Simulation summary

Compound; Space group; System; Method; Remark; Result
Gd4 S12 Si3; R3c, No. 161; temperature: 300 K; r2SCAN meta-GGA; -; "κL along a in a single 100 nm grain 0.42 W m⁻¹ K⁻¹; lattice thermal conductivity κL of an individual 100 nm crystallite along the b axis 0.42 W m⁻¹ K⁻¹; c-axis κph within one 100 nm crystallite 0.79 W m⁻¹ K⁻¹"
O10 Sn1 Ti4; P-1, No. 2; holes in the valence band; HSE06 + SOC; -; "peak τ-scaled power factor σS²/τ at 300 K 5.1 ×10¹⁰ W/(m K² s); peak τ-scaled power factor σS²/τ at 600 K 14 ×10¹⁰ W/(m K² s); peak τ-scaled power factor σS²/τ at 900 K 23 ×10¹⁰ W/(m K² s)"
wurtzite zinc sulphide; P6_3mc, No. 186; -; r2SCAN meta-GGA; -; "√⟨u²⟩ per Cartesian component for Zn at 0 K 0.047 angstrom; √⟨u²⟩ per Cartesian component for S at 0 K 0.049 angstrom"
CaMgO2; Pmmn; -; r2SCAN meta-GGA; -; static εr 27
F1 Mn1 O1; P4_12_12, No. 92; temperature: 300 K; r2SCAN+U; -; "phonon thermal conductivity (κph) 12 W m⁻¹ K⁻¹; phonon thermal conductivity of the isotopically pure crystal 12 W m⁻¹ K⁻¹; lattice thermal conductivity of a polycrystal with 100 nm grains 8.6 W m⁻¹ K⁻¹; lattice thermal diffusivity 3.9 mm²/s; isochoric volumetric heat capacity 3.05 MJ/(m³ K); heat-capacity-weighted anharmonic phonon linewidth as a percentage of frequency 1.6"
K1 Sc1 Se1 Te1; R3m, No. 160; temperature: 300 K; r2SCAN+rVV10; -; "third-order anharmonic force in classically sampled thermal configurations as a percent of the harmonic force 21; % of heat-carrying phonon scattering from 4ph processes 8; percent of lattice heat conduction due to interband phonon tunneling 3"
Mo2 O11 Sb2; R-3m, No. 166; -; r2SCAN and r2SCAN+rVV10; has imaginary modes; "high-frequency dielectric constant 3.59; index of refraction 1.90; birefringence magnitude 0.100; electronic zero-frequency reflectivity R(0) 0.096; electronic dipole polarizability 24.9 Å³ per formula unit; highest polar LO phonon frequency 1031 cm⁻¹"
Ag1 Al2 Cu1 Te4; I-42m, No. 121; holes in the valence band; HSE06 + SOC; -; "(PF/τ)_max (300 K, abs(S) ≥ 100 μV/K) 5.2 ×10¹⁰ W/(m K² s); (PF/τ)_max (600 K, abs(S) ≥ 100 μV/K) 21 ×10¹⁰ W/(m K² s)"
Co1 O6 Pd1 Y2; P2_1/c, No. 14; temperature: 300 K; r2SCAN+U; -; "κ_lat (a axis) 5.1 W m⁻¹ K⁻¹; κ_lat (b axis) 6.2 W m⁻¹ K⁻¹; lattice thermal conductivity along [001] 4.9 W m⁻¹ K⁻¹"
Dy1 In1 Rh1; P-62m, No. 189; -; r2SCAN meta-GGA; -; "pressure derivative of the highest mode frequency 3.7 cm-1/GPa; Grüneisen constant of the highest-frequency vibration 2.17; minimum mode Grüneisen parameter for frequencies at or above 50 cm-1 1.5; K0 108 GPa"
Ta3AlC2; P63/mmc; -; r2SCAN meta-GGA; -; "mean CLTE (100 K) 2.9 ppm/K; mean CLTE (200 K) 4.8 ppm/K; mean CLTE (300 K) 5.7 ppm/K; mean CLTE (400 K) 6.2 ppm/K; mean CLTE (500 K) 6.5 ppm/K; mean CLTE (700 K) 6.8 ppm/K"
Na4Al3Si3O12; P-43n; at 300 K; r2SCAN meta-GGA; -; "phonon thermal conductivity (κph) 4.1 W m⁻¹ K⁻¹; phonon thermal conductivity of the isotopically pure crystal 4.1 W m⁻¹ K⁻¹; lattice thermal conductivity of a polycrystal with 100 nm grains 2.6 W m⁻¹ K⁻¹; lattice thermal diffusivity 2.3 mm²/s; isochoric volumetric heat capacity 1.78 MJ/(m³ K); heat-capacity-weighted anharmonic phonon linewidth as a percentage of frequency 2.5"
Er3Al2; P42/mnm; -; r2SCAN meta-GGA; -; "ω_max 311 cm⁻¹; phonon band center 141 cm⁻¹; Debye temperature from the mean phonon frequency 270 K; largest phonon DOS gap 76 cm⁻¹; ZPVE 26.2 meV/atom; isochoric specific heat capacity (298 K) 0.214 J/(g K)"
Ca4Nb2O9; P21/c; holes; r2SCAN + SOC; The holes are so heavy that they may hop rather than move in bands, which the calculation assumes; "thermopower at 600 K for a doping level of 1e+18 cm⁻³ 812 uV/K; thermopower at 600 K for a doping level of 1e+19 cm⁻³ 614 uV/K; thermopower at 600 K for a doping level of 1e+20 cm⁻³ 416 uV/K; thermopower at 600 K for a doping level of 1e+21 cm⁻³ 219 uV/K"
TlAgSe; Pnma; -; r2SCAN + SOC; The undoped crystal's own electrons and holes change the coefficient by 10 μV/K or more up to 10¹⁸ per cm³ at 600 K and up to 10¹⁹ at 900 K, and the second set's often at heavier doping and lower temperature too. Those values, of which some even have their sign reversed, hang on the gap, and on giving electrons and holes the same relaxation time. r2SCAN usually makes a gap too narrow. HSE06 gives these bands a gap of 0.99 eV; "thermoelectric power of the undoped crystal at 600 K -308 uV/K; thermoelectric power of the undoped crystal at 900 K -213 uV/K"
BaCl2·H2O; Pnma; -; r2SCAN meta-GGA; -; "ω_max 3749 cm⁻¹; highest long-wavelength LO phonon frequency ωLO 3749 cm⁻¹; phonon band center 662 cm⁻¹; Debye temperature from the mean phonon frequency 1269 K; largest phonon DOS gap 1924 cm⁻¹; ZPVE 123.1 meV/atom"
scandium carbonate; I2_13, No. 199; free carriers (electrons); r2SCAN + SOC; The electrons are so heavy that they may hop rather than move in bands, which the calculation assumes; "thermopower at 900 K for a doping level of 1e+18 cm⁻³ -897 uV/K; thermopower at 900 K for a doping level of 1e+19 cm⁻³ -698 uV/K; thermopower at 900 K for a doping level of 1e+20 cm⁻³ -500 uV/K; thermopower at 900 K for a doping level of 1e+21 cm⁻³ -301 uV/K"
ordered GeSe0.25S0.75; Pm, No. 6; -; r2SCAN+rVV10; -; "E_above_hull 74 meV/atom; cohesive energy 3.73 eV atom⁻¹; theoretical density 4.17 g/cc"
C7H2NBr2Cl; P2_1/m, No. 11; -; r2SCAN+rVV10; without LO-TO splitting; highest-frequency Γ mode without LO–TO splitting 3210 cm⁻¹
Ca2 O4 Pt1; Pbam, No. 55; holes in the valence band; HSE06 + SOC; -; "thermopower at 600 K for a doping level of 1e+18 cm⁻³ 738 uV/K; thermopower at 600 K for a doping level of 1e+19 cm⁻³ 540 uV/K; thermopower at 600 K for a doping level of 1e+20 cm⁻³ 343 uV/K; thermopower at 600 K for a doping level of 1e+21 cm⁻³ 157 uV/K"
KGaH2; Cmcm; holes; HSE06 + SOC; -; "peak τ-scaled power factor σS²/τ at 300 K 61 ×10¹⁰ W/(m K² s); peak τ-scaled power factor σS²/τ at 600 K 86 ×10¹⁰ W/(m K² s); peak τ-scaled power factor σS²/τ at 900 K 100 ×10¹⁰ W/(m K² s)"
LiMnF4·H2O; Pnma; -; r2SCAN+U; without LO-TO splitting; highest-frequency Γ mode without LO–TO splitting 3748 cm⁻¹
CaSc2ZrO6; R3; -; r2SCAN meta-GGA; signs depend on the cell's orientation; "e11 -0.24 C/m2; e14 0.05 C/m2; e15 0.18 C/m2; e22 0.04 C/m2; e31 0.14 C/m2; e33 0.86 C/m2"
Ag1 Cu3 In4 Te8; P1, No. 1; holes in the valence band; HSE06 + SOC; -; "thermopower at 600 K for a doping level of 1e+18 cm⁻³ 531 uV/K; thermopower at 600 K for a doping level of 1e+19 cm⁻³ 335 uV/K; thermopower at 600 K for a doping level of 1e+20 cm⁻³ 157 uV/K; thermopower at 600 K for a doping level of 1e+21 cm⁻³ 50 uV/K"